First-principles data

Q: What does r2SCAN meta-GGA give for a Zn atom (bonded to 4 O; 3.47 Å from the defect) (the lower in coupling of 2 such) at an O vacancy (charge 0; the missing O was bonded to 2 Ga and 2 Zn; nearest metals Ga at 1.5 Å, Ga at 1.6 Å, Zn at 2.5 Å, Zn at 2.8 Å and Zn at 3.3 Å) in a-In–Ga–Zn–O with cation ratio In:Ga:Zn = 1:1:4 (remark: such values missed their lab check; a learned potential made the glass; includes a lasting rearrangement of the glass)?
A: The quadrupole coupling C_Q of ⁶⁷Zn is -7.8 MHz and the field-gradient asymmetry η is 0.04.

Q: What does r2SCAN meta-GGA give for a Zn atom (bonded to 4 O; 3.01 Å from the defect) at an O vacancy holding one H (charge -1; as H on metal; the missing O was bonded to 3 Ga; nearest metals Ga at 1.5 Å, Ga at 1.7 Å, Ga at 2.1 Å, Zn at 3.6 Å and Ga at 3.6 Å) in amorphous Ga-Zn-O with Ga:Zn = 2:1 (remark: such values missed their lab check; a learned potential made the glass; metals trap two of the electrons)?
A: The quadrupole coupling C_Q of ⁶⁷Zn is 17.2 MHz and the field-gradient asymmetry η is 0.89.

Q: What does LAK on r2SCAN geometries give for a Zn atom (neighbours O at 1.94, 2.04 and 2.05 Å; H at 1.61 Å; nearest metal Zn at 3.05 Å; 1.61 Å from the defect) at two interstitial H from a split H2 (charge 0; as one H on metal and a hydroxyl; the metals nearest to either H are Zn at 1.6 Å, Zn at 2.4 Å, Zn at 2.4 Å, Zn at 2.5 Å and In at 2.6 Å) in amorphous In-Zn-O with In:Zn = 1:2 (remark: such values missed their lab check; a learned potential made the glass)?
A: The quadrupole coupling C_Q of ⁶⁷Zn is -17.9 MHz and the field-gradient asymmetry η is 0.66.

Q: What does r2SCAN meta-GGA give for a Zn atom (bonded to 3 O; 3.45 Å from the defect) at an O vacancy holding one H (charge -1; as H on metal; the missing O was bonded to 4 Zn; nearest metals Zn at 1.6 Å, Zn at 1.8 Å, Zn at 2.1 Å, Zn at 2.3 Å and Zn at 3.1 Å) in amorphous Ga-Zn oxide (Ga:Zn = 1:5) (remark: such values missed their lab check; a learned potential made the glass; it may ionize in a larger cell; metals trap two of the electrons, and in HSE06 such forms are almost never as stable as charge +1)?
A: The quadrupole coupling C_Q of ⁶⁷Zn is 49.9 MHz and the field-gradient asymmetry η is 0.22.

Task: estimate the r2SCAN meta-GGA result for a Zn atom (bonded to 4 O at 1.96 to 2.03 Å) in amorphous Ga-Zn-O with Ga:Zn = 1:2 (defect-free, quenched sample 4) (remark: such values missed their lab check; a learned potential made the glass).
Answer: quadrupole coupling C_Q of ⁶⁷Zn -13.4 MHz and field-gradient asymmetry η 0.61

Task: estimate the r2SCAN meta-GGA result for a Zn atom (bonded to 5 O; 3.77 Å from the defect) at an O vacancy with one H 3.7 Å away (charge +1; as H on metal; the missing O was bonded to 3 In and 1 Zn; the metals nearest to the vacant site are Zn at 1.6 Å, In at 2.1 Å, In at 2.6 Å, Zn at 3.0 Å and In at 3.0 Å) in a-In–Ga–Zn–O with cation ratio In:Ga:Zn = 5:1:3 (remark: such values missed their lab check; a learned potential made the glass).
Answer: quadrupole coupling C_Q of ⁶⁷Zn 16.8 MHz and field-gradient asymmetry η 0.77

Q: What does r2SCAN meta-GGA give for a Zn atom (bonded to 4 O at 1.92 to 2.11 Å) (the lower in coupling of 2 such) in a-In–Ga–Zn–O with cation ratio In:Ga:Zn = 1:3:6 (defect-free, quenched sample 7) (remark: such values missed their lab check; a learned potential made the glass)?
A: The quadrupole coupling C_Q of ⁶⁷Zn is 28.0 MHz and the field-gradient asymmetry η is 0.89.

Q: What does r2SCAN meta-GGA give for a Zn atom (bonded to 4 O; 3.46 Å from the defect) at interstitial H (charge -1; as H on metal; nearest metals Zn at 1.6 Å, Zn at 1.7 Å, Ga at 2.8 Å, Ga at 3.3 Å and Zn at 3.4 Å) in amorphous Ga-Zn oxide (Ga:Zn = 1:1) (remark: such values missed their lab check; a learned potential made the glass; usually not the lowest form at this charge; includes a lasting rearrangement of the glass)?
A: The quadrupole coupling C_Q of ⁶⁷Zn is 24.2 MHz and the field-gradient asymmetry η is 0.60.

Q: What does HSE06 on r2SCAN geometries give for a Zn atom (bonded to 4 O at 1.88 to 2.31 Å) in a-In–Ga–Zn–O with cation ratio In:Ga:Zn = 2:3:1 (defect-free, quenched sample 5) (remark: such values missed their lab check; a learned potential made the glass)?
A: The quadrupole coupling C_Q of ⁶⁷Zn is 38.1 MHz.

Q: What does HSE06 on r2SCAN geometries give for a Zn atom (bonded to 4 O at 1.94 to 1.98 Å) in amorphous In-Ga-Zn oxide (In:Ga:Zn = 1:1:2) (defect-free, quenched sample 7) (remark: such values missed their lab check; a learned potential made the glass)?
A: The quadrupole coupling C_Q of ⁶⁷Zn is 7.1 MHz.

Task: estimate the HSE06 on r2SCAN geometries result for a Zn atom (bonded to 5 O; 3.49 Å from the defect) at an O vacancy (charge +2; the missing O was bonded to 2 In and 2 Zn; nearest metals In at 2.2 Å, Zn at 2.2 Å, In at 2.4 Å, Zn at 2.5 Å and Zn at 3.2 Å) in amorphous In-Zn oxide (In:Zn = 1:5) (remark: such values missed their lab check; a learned potential made the glass; the structure isn't a minimum in HSE06).
Answer: quadrupole coupling C_Q of ⁶⁷Zn 30.1 MHz

Task: estimate the r2SCAN meta-GGA result for a Zn atom (neighbours O at 1.90, 2.07 and 2.08 Å; H at 1.57 Å; nearest metal In at 3.07 Å; 1.57 Å from the defect) at an O vacancy holding one H (charge -1; as H on metal; the missing O was bonded to 3 In and 1 Zn; nearest metals In at 2.0 Å, In at 2.0 Å, Zn at 2.3 Å, In at 2.7 Å and Zn at 3.2 Å) in a-In–Ga–Zn–O with cation ratio In:Ga:Zn = 4:2:3 (remark: such values missed their lab check; a learned potential made the glass; it may ionize in a larger cell; metals trap two of the electrons, and in HSE06 such forms are almost never as stable as charge +1; the sign means little, as η is near 1).
Answer: quadrupole coupling C_Q of ⁶⁷Zn 31.9 MHz and field-gradient asymmetry η 0.91

Task: estimate the LAK on r2SCAN geometries result for a Zn atom (bonded to 4 O; 3.77 Å from the defect) at an O vacancy with one H 2.7 Å away (charge -1; as H on metal; the missing O was bonded to 1 In and 2 Zn; the metals nearest to the vacant site are Zn at 1.2 Å, Zn at 1.8 Å, In at 2.3 Å, Ga at 2.9 Å and Ga at 2.9 Å) in a-InGaZnO₄ (remark: such values missed their lab check; a learned potential made the glass; metals trap two of the electrons, and in HSE06 such forms are almost never as stable as charge +1; the sign means little, as η is near 1).
Answer: quadrupole coupling C_Q of ⁶⁷Zn -25.1 MHz

Q: What does r2SCAN meta-GGA give for a Zn atom (bonded to 4 O at 1.92 to 2.22 Å) in amorphous In-Zn oxide (In:Zn = 5:1) (defect-free, quenched sample 5) (remark: such values missed their lab check; a learned potential made the glass)?
A: The quadrupole coupling C_Q of ⁶⁷Zn is 27.6 MHz and the field-gradient asymmetry η is 0.51.

Task: estimate the HSE06 on r2SCAN geometries result for a Zn atom (bonded to 3 O; to 4 O without the defect; 2.56 Å from the defect) at interstitial H (charge +1; as a hydroxyl; nearest metals In at 2.6 Å, Zn at 2.6 Å, In at 2.6 Å, In at 2.7 Å and In at 3.2 Å) in amorphous In-Zn oxide (In:Zn = 1:1) (remark: such values missed their lab check; a learned potential made the glass).
Answer: quadrupole coupling C_Q of ⁶⁷Zn 57.5 MHz

Q: What does r2SCAN meta-GGA give for a Zn atom (bonded to 5 O; 3.56 Å from the defect) at interstitial H (charge +1; as a hydroxyl; nearest metals Ga at 2.5 Å, In at 2.6 Å, In at 2.8 Å, In at 3.1 Å and In at 3.3 Å) in a-In–Ga–Zn–O with cation ratio In:Ga:Zn = 3:2:1 (remark: such values missed their lab check; a learned potential made the glass)?
A: The quadrupole coupling C_Q of ⁶⁷Zn is -6.7 MHz and the field-gradient asymmetry η is 0.78.